{"compound": "bilayer of α-In2Se3-type In2Te3 (fourfold side up) on α-In2Se3-type In2Te3 (fourfold side down) in AbBcA AbCcA stacking", "system": "sites lettered from the bottom, anions in capitals", "method": "DFT (LDA)", "remark": "not checked against measurements; a layer's own planes slip at some shifts, so it may keep its form only by symmetry", "energy relative to AbBcA BcAaB stacking [meV per unit cell]": 177.20, "interlayer spacing between the facing atomic planes [Å]": 3.976}